Relaxed structures from a DFT study of a Si vacancy near the interface of HfO2/SiO2 on Si(110)

They can include metastable forms and reference structures, such as a clean host or a free molecule. Learned potentials proposed many of the starting structures, and made any amorphous part.

A periodic cell (H4Hf34O130Si121, charge +4), relaxed in r2SCAN:
289
Lattice="10.8885 0 0 0 11.549 0 -0.6497 0.8591 35.8661" pbc="T T T"
Si 2.374 5.835 0.123
Si 7.998 6.001 0.218
Si 6.633 7.984 0.223
Si 2.535 9.872 0.204
Si 6.692 3.972 0.322
Si 1.108 7.934 0.296
Si 7.864 10.032 0.323
Si 2.55 2.142 0.423
Si 1.152 0.237 0.535
Si 6.422 0.401 0.497
Si 8.075 2.047 0.473
Si 1.014 3.947 0.496
Si 3.861 5.973 2.065
Si 9.281 6 2.231
Si 5.259 7.904 2.156
Si 3.82 9.824 2.21
Si 5.319 4.069 2.262
Si 10.694 7.919 2.283
Si 9.264 9.869 2.269
Si 5.14 0.209 2.394
Si 9.379 2.111 2.397
Si 3.863 2.206 2.358
Si 10.663 4.055 2.436
Si 10.733 0.162 2.451
Si 2.559 5.991 4.11
Si 6.549 7.913 4.14
Si 7.943 2.126 4.245
Si 6.602 4.085 4.223
Si 7.949 6.006 4.157
Si 1.149 7.906 4.209
Si 2.54 9.793 4.204
Si 7.931 9.822 4.216
Si 1.209 0.198 4.305
Si 6.566 0.222 4.255
Si 2.503 2.164 4.273
Si 1.167 4.109 4.306
Si 5.24 4.065 6.145
Si 3.859 5.979 6.108
Si 9.304 6.017 6.064
Si 5.258 7.87 6.107
Si 10.714 7.901 6.148
Si 3.921 9.821 6.13
Si 9.323 9.816 6.135
Si 5.197 0.237 6.17
Si 10.689 0.191 6.159
Si 9.345 2.139 6.155
Si 3.811 2.199 6.228
Si 10.658 4.102 6.203
Si 1.211 0.228 8.018
Si 8.043 5.938 8.025
Si 6.623 7.846 8.027
Si 7.956 2.117 8.064
Si 6.617 4.059 8.058
Si 2.514 5.992 8.097
Si 1.228 7.969 8.05
Si 7.959 9.777 8.062
Si 2.6 9.862 8.081
Si 6.596 11.715 8.064
Si 2.376 2.274 8.171
Si 0.894 4.265 8.276
Si 9.713 5.74 9.694
Si -0.161 11.591 9.865
Si 9.164 1.738 10.04
Si 3.892 2.141 9.995
Si 5.309 4.024 10.009
Si 3.915 5.928 10.031
Si -0.105 7.826 9.96
Si 5.291 7.851 9.959
Si 9.307 9.707 9.994
Si 5.263 11.738 9.992
Si 3.929 9.796 10.056
Si 8.33 5.837 11.648
Si 2.292 2.053 11.721
Si 6.85 7.756 11.712
Si 6.879 4.015 11.786
Si 1.095 11.607 11.786
Si 1.233 7.813 11.909
Si 6.674 11.735 11.877
Si 2.624 5.931 12.032
Si 2.562 9.761 12.01
Si 8.066 9.771 11.996
Si 8.128 2.066 12.075
Si 1.366 3.96 12.513
Si 5.412 4.154 13.533
Si 5.078 0.512 13.584
Si 3.747 2.494 13.562
Si 5.54 8.001 13.641
Si 9.359 5.903 13.752
Si 4.186 9.909 13.768
Si -0.115 11.676 13.755
Si 4.139 6.08 13.854
Si -0.046 7.728 13.851
Si 9.533 9.652 13.923
Si 9.26 1.869 14.2
Si 10.537 3.936 14.278
O 1.275 0.356 14.643
H 8.242 6.041 14.73
H 5.657 0.964 14.869
O 6.542 8.324 14.867
O 3.268 2.857 15.104
O 5.646 3.936 15.174
O 0.887 7.734 15.211
O 3.579 5.523 15.311
O 8.225 1.507 15.413
O 8.839 9.337 15.369
O 4.056 9.629 15.377
O 0.322 4.229 15.735
Si 4.137 4.058 15.886
O 6.854 10.826 15.949
Si 7.315 9.257 15.957
Si 1.327 11.531 16.224
O 0.53 10.125 16.282
Si 7.603 0.569 16.645
Si 0.996 8.602 16.587
O 2.811 11.343 16.8
Si 3.548 9.898 16.897
O 0.56 1.116 17.008
O 2.509 8.671 17.141
Si -0.108 4.498 17.281
O 9.423 5.379 17.344
O 4.077 3.915 17.445
O 7.132 8.549 17.354
O 6.513 1.387 17.523
O 8.784 11.591 17.599
O 0.02 8.051 17.704
O 10.429 3.126 18.033
O 1.087 5.262 18.04
O 4.581 9.957 18.121
Si 0.508 1.9 18.414
O 7.062 5.922 18.59
Si 8.646 5.777 18.698
O 1.96 2.302 19.004
Si 6.511 1.804 19.12
O 9.007 7.353 19.121
Hf 6.851 7.941 19.222
O 7.304 3.176 19.306
Si 10.504 8.014 19.26
Hf 3.668 3.722 19.4
Hf 9.12 11.127 19.512
O -0.091 0.979 19.626
Si 1.273 5.556 19.656
O 4.779 7.917 19.658
Si 4.252 9.499 19.682
O 5.006 2.056 19.752
O 2.859 5.593 19.871
O 7.736 9.623 19.885
O 7.27 0.614 19.962
O 0.604 6.996 20.017
O 10.401 9.46 19.97
O 9.006 4.999 20.07
O 2.752 9.831 20.118
O 0.589 4.362 20.488
O 5.045 4.786 20.502
Hf 7.017 4.545 20.729
O 5.263 10.119 20.77
O 6.728 6.727 20.993
Hf 1.626 1.455 21.092
O 3.008 2.966 21.149
Hf 4.495 6.648 21.434
O 9.05 11.3 21.53
Hf 6.934 10.778 21.646
O 3.195 12.038 21.804
Hf 10.106 4.669 21.939
Hf 4.603 2.114 22.016
O 6.413 3.056 22.046
O 3.096 7.975 22.009
O 0.737 11.208 21.995
O 9.561 7.449 22.072
Hf 10.015 9.437 22.241
Hf 2.504 10.002 22.152
O 8.087 5.033 22.524
O 7.816 9.214 22.602
O 5.669 12.017 22.637
O 9.459 2.881 22.69
O 1.029 2.172 22.829
O 3.413 5.581 22.797
Hf 7.755 7.132 22.815
O 0.532 5.552 23.001
O 0.961 8.789 22.953
O 5.623 7.407 23.091
Hf 10.152 0.889 23.241
Hf 1.792 6.986 23.465
O 3.767 2.902 23.733
Hf 7.591 2.913 23.753
O 3.8 10.022 23.762
O 8.237 0.971 23.879
O 9.804 10.497 23.895
O 5.998 4.692 24.436
Hf 4.031 4.848 24.542
Hf 4.901 8.494 24.622
O 6.307 10.13 24.622
Hf 4.983 11.679 24.588
Hf 1.917 2.309 24.746
O 6.058 1.885 24.793
O 8.356 6.755 24.752
O 3.35 7.125 24.834
O 0.191 1.162 25.016
O 3.14 0.775 25.257
O 2.091 4.292 25.276
O 0.695 6.829 25.365
Hf 8.292 10.549 25.409
O 7.977 3.524 25.645
Hf 7.17 5.454 26.005
O 5.878 7.087 25.996
O 9.755 9.253 26.021
Hf 9.809 7.369 26.124
O 8.863 12.05 26.492
O 4.533 9.244 26.602
O 5.29 11.813 26.643
Hf 6.468 2.35 26.738
O 3.901 5.429 26.654
Hf 1.756 5.696 26.805
O 1.605 2.054 26.881
Hf -0.107 12.073 27.048
O 7.393 9.816 27.069
O 4.409 2.57 27.169
O 8.59 6.158 27.333
Hf 3.263 0.799 27.398
O 6.241 4.287 27.39
O 1.744 10.847 27.376
Hf 4.477 7.347 27.462
O 0.143 4.673 27.565
O 2.464 7.565 27.614
Hf 5.753 10.209 27.917
O -0.106 7.415 27.992
Hf 1.134 9.053 28.253
Hf 4.401 4.187 28.39
O -0.414 1.746 28.505
O 6.791 1.685 28.546
O 2.461 4.575 28.477
O -0.503 10.454 28.465
Hf 1.046 3.053 28.67
Hf 9.78 5.679 28.957
O 4.915 6.06 29.034
O 5.365 8.513 28.957
O 4.304 11.437 29.016
O 2.643 1.845 29.256
O 8.022 11.316 29.642
O 8.254 4.645 29.739
Si 9.476 10.629 29.796
Si 7.299 1.181 29.976
O 0.194 4.321 30.139
O 1.731 9.004 30.087
O 4.691 3.297 30.294
O 9.13 9.156 30.267
Hf 4.108 1.144 30.559
O 8.344 2.203 30.648
Hf 5.356 7.223 30.625
O 9.771 6.738 30.658
O 6.03 0.93 30.944
O -0.498 11.428 30.875
Si 8.164 3.758 31.071
O 7.222 7.486 31.092
Si 8.777 7.885 31.161
O 3.986 8.393 31.403
Si 2.395 8.501 31.48
O 0.412 2.292 31.679
Si 0.035 3.878 31.694
Si 5.188 4.061 31.672
O 4.801 5.599 31.723
O 6.78 3.909 31.898
O 1.769 7.054 31.897
Si -0.248 0.868 32.097
O 9.381 4.081 32.132
O 3.251 11.809 32.121
O 1.076 4.647 32.685
O 9.034 8.371 32.707
O 1.996 9.496 32.699
O 4.401 3.111 32.786
O 9.241 1.084 32.901
Si 1.274 6.19 33.136
Si 2.244 11.035 33.096
O 0.799 11.755 33.141
O -0.16 6.639 33.741
Si 9.564 7.694 34.028
Si 8.897 1.156 34.443
Si 4.303 3.063 34.381
O 2.274 6.396 34.458
O 2.73 10.984 34.694
O 8.374 6.909 34.826
O 8.082 2.503 34.883
O 2.761 3.079 34.901
H 5.082 8.804 34.902
O 8.091 11.356 34.886
O 4.967 1.699 34.996
O 5.053 4.399 34.955
O 10.173 8.842 35.021
O -0.608 1.253 35.251
H -0.598 4.564 35.254

A periodic cell (H4Hf34O130Si121), relaxed in r2SCAN:
289
Lattice="10.8885 0 0 0 11.549 0 -0.6497 0.8591 35.8661" pbc="T T T"
Si 2.394 5.924 0.174
Si 8.018 6.089 0.262
Si 1.17 7.987 0.317
Si 6.715 8.071 0.269
Si 2.534 9.945 0.254
Si 6.763 4.045 0.353
Si 7.913 10.127 0.374
Si 8.11 2.138 0.545
Si 2.587 2.221 0.498
Si 1.233 0.314 0.571
Si 6.508 0.465 0.562
Si 1.096 4.018 0.554
Si 3.931 6.057 2.079
Si 5.295 8.014 2.182
Si 3.883 9.907 2.231
Si 5.356 4.16 2.282
Si 9.335 6.079 2.255
Si 10.725 8.018 2.294
Si 9.322 9.959 2.31
Si 5.184 0.308 2.437
Si 3.932 2.278 2.406
Si 10.772 0.268 2.472
Si 9.434 2.195 2.461
Si 10.689 4.155 2.462
Si 2.609 6.09 4.116
Si 6.651 4.171 4.244
Si 7.977 6.112 4.167
Si 1.212 8.004 4.216
Si 6.598 8.01 4.161
Si 2.6 9.91 4.231
Si 7.971 9.93 4.25
Si 1.256 0.29 4.332
Si 6.612 0.322 4.305
Si 7.989 2.228 4.316
Si 2.548 2.266 4.305
Si 1.221 4.2 4.309
Si 3.924 6.078 6.105
Si 9.338 6.108 6.061
Si 5.299 7.989 6.123
Si 10.746 8.003 6.143
Si 10.729 0.302 6.19
Si 9.389 2.25 6.241
Si 5.298 4.158 6.176
Si 10.706 4.211 6.192
Si 9.362 9.918 6.162
Si 3.989 9.952 6.172
Si 5.287 0.383 6.256
Si 3.844 2.307 6.267
Si 8.063 6.045 8.019
Si 6.652 7.948 8.047
Si 1.264 8.063 8.04
Si 1.221 0.335 8.075
Si 6.692 4.122 8.094
Si 2.549 6.088 8.053
Si 7.982 9.899 8.085
Si 2.615 9.968 8.084
Si 6.724 0.357 8.157
Si 2.387 2.385 8.195
Si 8.187 2.297 8.29
Si 0.902 4.414 8.267
Si 9.772 5.833 9.636
Si -0.116 7.95 9.922
Si -0.157 11.773 9.935
Si 5.266 0.247 10.001
Si 3.858 2.182 10.035
Si 5.311 4.052 10.008
Si 3.883 5.935 10.016
Si 5.272 7.871 9.96
Si 3.952 9.839 10.04
Si 9.357 9.859 9.984
Si 9.677 2.305 10.345
Si 8.335 5.836 11.577
Si 6.845 7.747 11.697
Si 6.889 4.003 11.788
Si 1.233 7.8 11.842
Si 1.173 11.61 11.789
Si 2.344 2.085 11.865
Si 2.368 5.768 11.877
Si 8.038 9.774 11.939
Si 6.659 11.731 11.883
Si 0.743 3.77 11.988
Si 2.571 9.734 11.983
Si 8.092 2.012 12.05
Si 5.378 4.09 13.499
Si 5.131 0.394 13.631
Si 3.83 2.324 13.594
Si 5.449 7.883 13.583
Si 3.963 5.923 13.703
Si 9.312 5.902 13.707
Si 4.169 9.831 13.731
Si -0.143 11.655 13.706
Si -0.069 7.711 13.765
Si 9.494 9.62 13.848
Si 9.175 1.817 14.158
Si 10.401 3.881 14.164
H 8.201 6.15 14.671
O 1.224 11.834 14.671
H 5.793 0.714 14.903
O 6.378 8.178 14.914
O 3.31 2.76 15.128
O 5.629 3.99 15.175
O 3.464 5.453 15.24
O 0.838 7.704 15.174
O 8.747 9.246 15.283
O 8.203 1.369 15.432
O 3.939 9.537 15.352
O 0.263 4.159 15.641
Si 4.104 4.038 15.826
Si 7.254 9.111 15.902
O 6.8 10.67 16.073
Si 1.271 11.453 16.225
O 0.453 10.064 16.344
Si 7.567 0.455 16.629
Si 0.937 8.533 16.55
O 2.744 11.254 16.844
Si 3.48 9.806 16.86
O 0.52 1.03 17.046
Si -0.126 4.435 17.177
O 2.434 8.593 17.168
O 9.405 5.323 17.331
O 7.159 8.391 17.33
O 4.05 3.93 17.419
O 6.494 1.296 17.534
O 8.749 11.518 17.633
O -0.037 7.957 17.677
O 10.418 3.092 18.004
O 1.058 5.188 17.991
O 4.537 9.849 18.088
Si 0.481 1.864 18.4
O 7.052 5.818 18.635
Si 8.644 5.698 18.687
O 1.941 2.263 18.998
Si 6.501 1.734 19.105
O 8.981 7.276 19.143
Hf 6.847 7.876 19.175
Si 10.482 7.945 19.229
O 7.293 3.106 19.313
Hf 3.657 3.672 19.333
Hf 9.122 11.075 19.497
O -0.118 0.971 19.65
Si 1.247 5.482 19.598
Si 4.221 9.43 19.645
O 4.994 2.003 19.745
O 4.769 7.853 19.665
O 2.832 5.525 19.835
O 7.707 9.564 19.873
O 7.259 0.561 19.979
O 0.577 6.918 19.99
O 10.38 9.387 19.961
O 9.003 4.928 20.07
O 2.725 9.757 20.109
O 0.578 4.299 20.472
O 5.023 4.732 20.489
Hf 7.001 4.499 20.704
O 5.218 10.08 20.74
O 6.703 6.666 21.004
Hf 1.61 1.439 21.07
O 2.997 2.927 21.132
Hf 4.489 6.593 21.414
O 9.029 11.239 21.535
Hf 6.902 10.714 21.603
O 3.175 11.997 21.778
Hf 10.099 4.619 21.915
Hf 4.588 2.072 21.978
O 6.395 3.016 22.046
O 3.088 7.925 22.007
O 0.724 11.166 21.986
O 9.545 7.397 22.077
Hf 2.489 9.962 22.125
Hf 9.989 9.387 22.228
O 8.078 4.977 22.52
O 7.793 9.161 22.591
O 5.656 11.971 22.619
O 9.45 2.83 22.671
O 1.018 2.132 22.828
O 3.4 5.536 22.794
Hf 7.734 7.079 22.803
O 0.946 8.745 22.933
O 0.523 5.509 22.984
O 5.604 7.371 23.09
Hf 10.143 0.839 23.226
Hf 1.783 6.945 23.445
O 3.755 2.861 23.722
Hf 7.585 2.88 23.737
O 3.786 9.991 23.745
O 8.24 0.943 23.895
O 9.791 10.449 23.889
O 5.982 4.667 24.434
Hf 4.015 4.803 24.534
Hf 4.882 8.465 24.61
O 6.292 10.102 24.617
Hf 4.972 11.651 24.572
Hf 1.905 2.27 24.741
O 8.343 6.714 24.745
O 6.049 1.854 24.777
O 3.332 7.097 24.826
O 0.186 1.115 25.007
O 3.13 0.744 25.256
O 2.078 4.256 25.268
O 0.682 6.791 25.355
Hf 8.282 10.528 25.404
O 7.958 3.499 25.635
Hf 7.156 5.431 26.004
O 5.866 7.066 25.991
O 9.727 9.215 26.017
Hf 9.799 7.332 26.119
O 8.866 12.019 26.492
O 3.89 5.401 26.646
O 4.514 9.223 26.591
O 5.28 11.8 26.634
Hf 6.441 2.331 26.726
Hf 1.75 5.664 26.798
O 1.59 2.034 26.882
O 7.371 9.805 27.059
Hf -0.111 12.06 27.052
O 4.392 2.56 27.162
O 8.58 6.13 27.325
Hf 3.253 0.784 27.405
O 6.226 4.267 27.388
O 1.737 10.828 27.375
Hf 4.461 7.324 27.456
O 0.141 4.659 27.565
O 2.447 7.539 27.607
Hf 5.733 10.189 27.914
O -0.124 7.406 27.985
Hf 1.116 9.037 28.264
Hf 4.397 4.165 28.416
O 6.781 1.69 28.534
O -0.436 1.75 28.489
O 2.459 4.546 28.471
O -0.504 10.456 28.478
Hf 1.031 3.04 28.701
O 5.36 8.488 28.935
Hf 9.771 5.674 28.978
O 4.903 6.044 29.026
O 4.297 11.426 29.009
O 2.633 1.826 29.251
O 8.003 11.309 29.605
O 8.25 4.626 29.724
Si 9.462 10.636 29.809
Si 7.289 1.173 29.964
O 0.195 4.347 30.132
O 1.722 8.983 30.081
O 4.665 3.287 30.322
O 9.12 9.159 30.262
Hf 4.098 1.133 30.581
O 8.333 2.193 30.631
O 9.741 6.752 30.643
Hf 5.348 7.209 30.636
O 6.022 0.91 30.925
O -0.553 11.467 30.883
Si 8.163 3.746 31.07
O 7.211 7.504 31.082
Si 8.769 7.905 31.192
O 3.984 8.402 31.363
Si 2.39 8.493 31.492
O 0.411 2.308 31.619
Si 0.045 3.898 31.703
Si 5.175 4.047 31.717
O 4.802 5.592 31.707
O 6.776 3.906 31.875
O 1.787 7.042 31.891
Si -0.263 0.9 32.117
O 9.382 4.088 32.107
O 3.257 11.787 32.108
O 1.085 4.667 32.673
O 9.029 8.403 32.713
O 2 9.506 32.681
O 4.416 3.126 32.837
O 9.262 1.167 32.942
Si 2.251 11.038 33.132
O 0.815 11.766 33.092
Si 1.273 6.214 33.171
O -0.194 6.66 33.655
Si 9.586 7.745 34.059
Si 8.975 1.24 34.523
Si 4.354 3.122 34.467
O 2.257 6.452 34.463
O 2.729 11.001 34.694
O 8.4 6.977 34.845
O 8.152 2.578 34.948
O 5.125 4.476 34.95
H 5.166 8.924 34.94
O 8.212 11.418 34.949
O 5.03 1.759 35.042
O 2.813 3.152 34.956
O -0.624 8.895 34.978
O -0.478 1.374 35.217
H -0.497 4.694 35.281

A periodic cell (H4Hf34O130Si121, net moment 2 μB), relaxed in r2SCAN:
289
Lattice="10.8885 0 0 0 11.549 0 -0.6497 0.8591 35.8661" pbc="T T T"
Si 2.365 5.872 0.177
Si 2.509 9.888 0.249
Si 6.731 3.983 0.339
Si 7.99 6.022 0.252
Si 1.144 7.933 0.32
Si 6.679 7.998 0.259
Si 7.875 10.059 0.35
Si 6.469 0.399 0.532
Si 8.074 2.071 0.516
Si 2.554 2.159 0.476
Si 1.07 3.962 0.545
Si 1.198 0.251 0.559
Si 3.895 5.986 2.084
Si 9.302 6.002 2.249
Si 5.266 7.937 2.178
Si 3.852 9.829 2.222
Si 5.324 4.091 2.269
Si 10.685 7.942 2.287
Si 9.285 9.882 2.289
Si 5.148 0.234 2.409
Si 9.404 2.12 2.422
Si 3.899 2.207 2.386
Si 10.737 0.191 2.456
Si 10.659 4.08 2.455
Si 2.566 6.009 4.122
Si 6.618 4.095 4.23
Si 7.955 6.03 4.171
Si 1.164 7.916 4.206
Si 6.57 7.922 4.158
Si 2.551 9.812 4.208
Si 7.94 9.846 4.235
Si 1.227 0.206 4.31
Si 6.578 0.235 4.273
Si 7.951 2.147 4.263
Si 2.512 2.187 4.285
Si 1.179 4.115 4.316
Si 3.873 5.991 6.117
Si 9.318 6.025 6.075
Si 5.275 7.887 6.124
Si 10.723 7.921 6.148
Si 3.936 9.832 6.137
Si 9.338 9.836 6.147
Si 10.703 0.22 6.166
Si 5.205 0.258 6.191
Si 3.813 2.216 6.242
Si 9.345 2.156 6.175
Si 5.252 4.083 6.155
Si 10.671 4.118 6.215
Si 1.213 0.245 8.04
Si 8.073 5.941 8.049
Si 6.649 7.853 8.044
Si 6.609 0.204 8.072
Si 7.991 2.122 8.107
Si 6.644 4.056 8.062
Si 2.517 6 8.095
Si 1.243 7.98 8.05
Si 7.964 9.803 8.071
Si 2.602 9.884 8.073
Si 2.378 2.295 8.182
Si 0.881 4.285 8.303
Si 9.78 5.71 9.704
Si -0.109 7.836 9.948
Si 10.702 11.65 9.871
Si 9.389 2.014 10
Si 3.857 2.172 10.024
Si 5.314 4.033 10.007
Si 3.909 5.932 10.038
Si 5.284 7.861 9.961
Si 9.351 9.737 9.975
Si 3.94 9.821 10.04
Si 5.255 11.773 9.99
Si 8.334 5.83 11.627
Si 6.852 7.751 11.707
Si 2.323 2.179 11.829
Si 6.901 3.992 11.783
Si 1.135 11.707 11.751
Si 1.26 7.859 11.874
Si 8.048 9.777 11.939
Si 6.68 11.746 11.864
Si 8.143 2.029 11.987
Si 2.566 5.939 12.015
Si 2.553 9.823 11.979
Si 1.062 4.093 12.263
Si 5.416 4.093 13.516
Si 5.144 0.436 13.606
Si 3.822 2.363 13.573
Si 5.511 7.953 13.621
Si 9.334 5.937 13.745
Si 4.177 9.875 13.724
Si -0.117 11.687 13.7
Si 4.124 6.006 13.802
Si -0.059 7.757 13.783
Si 9.512 9.664 13.845
Si 9.256 1.885 14.121
Si 10.509 3.967 14.209
H 8.226 6.175 14.717
O 1.257 11.829 14.659
H 5.813 0.75 14.877
O 6.455 8.31 14.915
O 3.311 2.792 15.117
O 5.669 3.928 15.188
O 0.845 7.783 15.193
O 3.571 5.487 15.302
O 8.815 9.335 15.316
O 8.262 1.473 15.401
O 3.964 9.601 15.353
O 0.297 4.201 15.718
Si 4.147 4.027 15.842
Si 7.318 9.219 15.927
O 6.869 10.779 16.081
Si 1.297 11.511 16.229
O 0.463 10.137 16.409
Si 7.633 0.572 16.62
Si 0.949 8.601 16.575
Si 3.503 9.863 16.862
O 2.769 11.313 16.851
O 0.57 1.136 17.01
Si -0.11 4.479 17.241
O 2.456 8.652 17.169
O 7.195 8.485 17.346
O 4.082 3.911 17.434
O 9.426 5.371 17.369
O 6.548 1.4 17.523
O 8.806 11.636 17.635
O -0.007 7.997 17.702
O 1.082 5.23 18.043
O 10.427 3.136 18.066
O 4.559 9.899 18.091
Si 0.508 1.904 18.404
O 7.067 5.882 18.641
Si 8.657 5.754 18.716
O 1.961 2.308 19.015
Si 6.529 1.797 19.105
O 8.999 7.33 19.164
Hf 6.862 7.933 19.18
O 7.322 3.164 19.339
Hf 3.67 3.708 19.349
Si 10.503 7.992 19.252
Hf 9.139 11.124 19.495
O -0.075 0.982 19.64
Si 1.269 5.532 19.645
Si 4.24 9.475 19.647
O 5.02 2.05 19.749
O 4.783 7.896 19.666
O 2.857 5.575 19.872
O 7.733 9.617 19.878
O 7.278 0.609 19.969
O 0.595 6.97 20.026
O 10.4 9.436 19.976
O 9.014 4.987 20.1
O 2.745 9.799 20.117
O 0.597 4.349 20.513
O 5.04 4.77 20.503
Hf 7.013 4.545 20.731
O 5.245 10.121 20.735
O 6.713 6.715 21.013
Hf 1.626 1.468 21.081
O 3.015 2.959 21.145
Hf 4.493 6.629 21.415
O 9.05 11.29 21.534
Hf 6.923 10.763 21.602
O 3.191 12.028 21.786
Hf 10.105 4.664 21.943
Hf 4.604 2.103 21.989
O 3.093 7.96 22.013
O 0.737 11.2 21.998
O 6.406 3.052 22.061
O 9.554 7.439 22.097
Hf 2.5 9.994 22.133
Hf 10.003 9.428 22.234
O 8.081 5.022 22.542
O 7.801 9.208 22.594
O 5.669 12.001 22.629
O 9.459 2.873 22.694
O 1.028 2.161 22.836
O 3.408 5.572 22.805
Hf 7.738 7.125 22.814
O 0.956 8.782 22.947
O 0.529 5.549 23.012
O 5.61 7.402 23.103
Hf 10.149 0.875 23.233
Hf 1.792 6.983 23.459
O 3.764 2.885 23.733
Hf 7.591 2.91 23.753
O 3.795 10.019 23.753
O 8.243 0.974 23.893
O 9.797 10.485 23.895
O 5.982 4.685 24.447
Hf 4.016 4.828 24.541
Hf 4.887 8.492 24.623
O 6.296 10.125 24.631
Hf 4.979 11.675 24.582
O 6.055 1.876 24.791
Hf 1.912 2.29 24.751
O 8.338 6.743 24.758
O 3.335 7.13 24.84
O 0.191 1.142 25.016
O 3.135 0.762 25.264
O 2.08 4.274 25.277
O 0.686 6.814 25.37
Hf 8.285 10.541 25.41
O 7.963 3.522 25.651
Hf 7.154 5.452 26.014
O 5.865 7.086 26.003
O 9.734 9.232 26.016
Hf 9.8 7.349 26.128
O 8.868 12.034 26.493
O 4.516 9.244 26.605
O 5.284 11.814 26.644
Hf 6.444 2.349 26.739
O 3.888 5.419 26.653
Hf 1.746 5.678 26.809
O 1.596 2.046 26.891
O 7.377 9.815 27.067
Hf -0.108 12.068 27.056
O 4.393 2.571 27.173
O 8.579 6.144 27.335
Hf 3.256 0.794 27.415
O 6.225 4.284 27.398
O 1.736 10.84 27.384
Hf 4.458 7.343 27.464
O 0.138 4.667 27.571
O 2.446 7.552 27.614
Hf 5.741 10.204 27.927
O -0.125 7.412 27.993
Hf 1.113 9.044 28.269
Hf 4.394 4.179 28.42
O 6.786 1.693 28.54
O -0.434 1.754 28.494
O 2.455 4.557 28.48
O -0.514 10.454 28.474
Hf 1.032 3.046 28.705
O 5.36 8.501 28.947
Hf 9.765 5.673 28.983
O 4.895 6.058 29.032
O 4.297 11.437 29.02
O 2.629 1.831 29.264
O 8 11.31 29.615
O 8.242 4.63 29.735
Si 9.459 10.633 29.81
Si 7.287 1.175 29.972
O 0.184 4.337 30.139
O 1.712 8.975 30.086
O 4.669 3.292 30.314
O 9.112 9.16 30.274
Hf 4.092 1.138 30.597
O 8.331 2.196 30.638
O 9.741 6.752 30.646
Hf 5.34 7.21 30.644
O 6.018 0.915 30.932
O -0.538 11.457 30.873
Si 8.155 3.748 31.079
O 7.206 7.495 31.076
Si 8.762 7.899 31.195
O 3.971 8.397 31.372
Si 2.377 8.48 31.496
O 0.395 2.296 31.633
Si 0.035 3.886 31.709
Si 5.168 4.042 31.717
O 4.795 5.588 31.714
O 6.767 3.902 31.886
O 1.78 7.027 31.895
Si -0.268 0.881 32.118
O 9.374 4.086 32.119
O 3.253 11.77 32.115
O 1.083 4.649 32.673
O 9.009 8.379 32.722
O 1.978 9.492 32.682
O 4.396 3.096 32.814
O 9.242 1.115 32.927
Si 2.243 11.019 33.135
O 0.811 11.757 33.099
Si 1.264 6.195 33.172
O -0.206 6.634 33.652
Si 9.562 7.705 34.061
Si 4.322 3.069 34.445
Si 8.936 1.175 34.504
O 2.243 6.421 34.469
O 2.716 10.962 34.698
O 8.379 6.922 34.839
O 8.106 2.513 34.914
O 2.78 3.088 34.931
O 5.087 4.422 34.938
H 5.125 8.841 34.934
O 8.169 11.351 34.921
O 5.001 1.703 35.009
O 10.232 8.851 34.99
O -0.527 1.308 35.218
H -0.532 4.646 35.278
